{"formula": "a single Ru adatom on Cu(100) with Si in a quarter of its top layer", "xc": "DFT (PBEsol)", "remark": "the same calculation in r2SCAN+rVV10 missed its lab check on metal adatoms; the adatom is metastable, as it's lower once it enters or rearranges the surface; functionals disagree on its spin; the added element's arrangement is assumed", "ΔE_ads from the free atom (negative = exothermic) [eV]": -5.307}
{"formula": "reaction MoCp2* → Mo(Cp)* + (Cp)* on Mo/N-terminated β-Mo2N(001)", "xc": "harmonic transition-state theory on r²SCAN+rVV10//rev-vdW-DF2", "remark": "the same calculation in rev-vdW-DF2 missed its lab check on barriers", "log10 of the forward rate coefficient in s⁻¹ at 200 °C": 8.2, "log10 of the forward rate coefficient in s⁻¹ at 300 °C": 9.3, "log10 of the forward rate coefficient in s⁻¹ at 400 °C": 10.1, "300 °C reverse rate constant per site at unit coverages, log10(k/s⁻¹)": 9.0}
{"formula": "low-density amorphous structure of InGaZnO4 at 5.53 grams per cubic centimetre", "case": "O atom (bonded to 1 Ga and 2 Zn at 1.80 to 1.94 Å), defect-free, quenched sample 6", "xc": "r²SCAN with semicore states", "remark": "such values missed their lab check; a learned potential made the glass", "¹⁷O quadrupole coupling constant (C_Q) [MHz]": 5.38}
{"formula": "isolated system of one neutral silicon atom and one neutral sulfur atom", "case": "lowest electronic state found, positive if the S end is positive", "xc": "scalar-relativistic r²SCAN", "dipole moment with the atoms 0.4 Å apart [D]": -1.80, "dipole moment with the atoms 0.45 Å apart [D]": -0.42, "dipole moment with the atoms 0.5 Å apart [D]": -0.38, "dipole moment with the atoms 0.6 Å apart [D]": 0.70, "dipole moment with the atoms 0.7 Å apart [D]": 0.96, "dipole moment with the atoms 0.8 Å apart [D]": 1.20}
{"formula": "Si3Ge (space group P-4m2) in which Sb replaces 3.12% of the Ge atoms (3.8×10²⁰ cm⁻³)", "case": "ordered alloy, periodic array of neutral dopants, at the undoped r2SCAN lattice, no spin-orbit coupling", "xc": "r2SCAN meta-GGA", "remark": "the same calculation in HSE06 missed its lab check", "computed energy gap change due to doping, between the band edges of host character [eV]": -0.046}
{"formula": "aqueous Si-N bond-breaking etch reaction between two HF molecules and the Si(NH2)3-NH2 cluster model of SiN_x", "case": "3 further explicit waters, etchant at 1 mol/L, its parts already together, associative path", "xc": "LC-ωPBE-D3(BJ)/SMD//B3LYP-D4", "remark": "this method missed its lab check; ωB97M-V's Si-N barriers are far below those from measured etch rates", "ΔG‡(25 °C, largest rise from reactants or any earlier minimum) [kJ mol⁻¹]": 46.6, "log10 of the Eyring rate constant per bond (s⁻¹) at 25 °C and 1 M preassociated etchant": 4.6}
{"formula": "CH3NH2* → CH3NH* + H* on Rh(111)", "xc": "r²SCAN+rVV10//rev-vdW-DF2", "remark": "not checked against measurements; the slab's lower magnetic state isn't used", "reaction energy relative to isolated adsorbed species, without coadsorbate interactions [eV]": 0.03}
{"formula": "ethylenediamine-assisted hydrolysis of the Si–N bond in the silicon nitride cluster model Si(OH)3-NH2 in aqueous solution", "case": "3 further explicit waters, etchant at 1 mol/L, associative path", "xc": "LC-ωPBE-D3(BJ)/SMD//B3LYP-D4", "remark": "this method missed its lab check; ωB97M-V's Si-N barriers are far below those from measured etch rates", "ΔG‡(25 °C, largest rise from reactants or any earlier minimum) [kJ mol⁻¹]": 41.5, "log10(k_Eyring/s⁻¹) per bond at 25 °C with 1 mol/L etchant": 5.5}
{"formula": "(110)-oriented ZnF2 surface", "case": "reaction ZnCl* + F* + SiCl4(g) → ZnCl2* + SiFCl3(g) at a top Zn atom (originally bonded to 5 F), 1.65 nm² cell", "xc": "ωB97M-V//r²SCAN+rVV10", "remark": "not checked against measurements; a state may be metastable", "reaction energy ΔE for taking up the ligand [eV]": -0.79}
{"formula": "CH3N adsorbed on Si-terminated CoSi2(111) precovered with 13.5 Si per nm²", "case": "1.12 nm² cell", "xc": "rev-vdW-DF2", "remark": "the surface itself rearranges", "Bader charge on the adsorbate (net) [e]": -1.48, "adsorption-induced work function change [eV]": -0.26, "highest harmonic vibrational frequency of the adsorbate [cm^-1]": 3001}
{"formula": "A-type lanthanum oxide", "case": "zinc-vacancy pair (Zn_La–V_La), in the lowest form on its migration path", "xc": "r2SCAN meta-GGA", "remark": "the pair may not be bound; a rival form or path lies close; an unsure charge correction; not checked against measurements", "relaxation volume of the defect with charge -4, electron chemical potential at the VBM [Å³]": 2.0, "relaxation volume of the defect with charge -4, electron chemical potential at the CBM [Å³]": 0.8}
{"formula": "amorphous Ga-Zn oxide (Ga:Zn = 1:5)", "case": "O atom (neighbours Zn at 1.94 Å (which has 4 O), Ga at 1.94 Å (5 O), Zn at 1.95 Å (3 O), Zn at 2.04 Å (5 O); 4.56 Å from the defect) at an O vacancy holding one H (charge 0; as H on metal; the missing O was bonded to 1 Ga and 2 Zn; nearest metals Ga at 1.6 Å, Zn at 2.1 Å, Zn at 2.9 Å, Zn at 3.1 Å and Zn at 3.5 Å)", "xc": "LAK on r²SCAN geometries", "remark": "a learned potential made the glass; this form is never the stable one in HSE06", "atomic s spin population ρs in the PAW sphere [electrons]": 0.003, "p-electron spin moment of the atom within its PAW sphere [electrons]": 0.043}
{"formula": "diamond-cubic germanium", "sg": "Fd-3m", "case": "vacancy-hydrogen pair (V_Ge–H_i), net spin 1 μB at charge 0 and 0 μB at charge -1", "xc": "DD-r²SCAN", "remark": "the spin is unsure; a lower electronic state was found; such values missed their lab check", "Franck–Condon relaxation energy in charge state 0 after a vertical transition from charge state -1 [eV]": 0.07, "mean number of phonons emitted (Huang–Rhys factor) on relaxing in charge state 0 from the charge -1 geometry": 6.1, "effective phonon energy ħΩ in charge state 0, along the 0/-1 configuration coordinate [meV]": 11, "Franck–Condon relaxation energy in charge state -1 after a vertical transition from charge state 0 [eV]": 0.10, "mean number of phonons emitted (Huang–Rhys factor) on relaxing in charge state -1 from the charge 0 geometry": 7.9, "effective phonon energy ħΩ in charge state -1, along the 0/-1 configuration coordinate [meV]": 13}
{"formula": "SiCl3CH2CHCH2/CoSi(100) with mixed Co/Si termination", "xc": "RPBE//rev-vdW-DF2", "remark": "the same calculation in rev-vdW-DF2 missed its lab check; an adsorbed state has a lower form, perhaps behind a barrier", "energy of adsorption (negative = exothermic) [eV]": -0.11, "formation energy relative to CH4(g), SiH4(g), HCl(g) and H2(g) [eV]": 1.02}
{"formula": "conversion of adsorbed N2H4 and adsorbed oxygen into adsorbed NH2NH and adsorbed OH on Mo(321)", "xc": "rev-vdW-DF2", "remark": "the barrier may be too low, as DFT didn't follow the whole path", "length of the breaking N-H bond in the transition state [Å]": 1.44, "dTS(H-O), forming bond [Å]": 1.13, "imaginary frequency of the transition state (magnitude, rigid slab) [cm^-1]": 578, "net charge on the adsorbate at the saddle point (Bader partitioning) [e]": -1.08, "ZPE difference between transition state and initial state [eV]": -0.12}
{"formula": "clean TiN(100)", "case": "bis(ethylcyclopentadienyl)ruthenium adsorbed on a full inhibitor layer of trimethoxy(phenyl)silane (bound by SiPh(OMe)3 → SiC8H11O2* + CH3O*; 1.1 per nm²), less one molecule per cell,, 1.78 nm² cell", "xc": "optB88-vdW//r²SCAN+rVV10", "remark": "not checked against measurements", "molecular adsorption energy (negative if bound) [eV]": -1.36}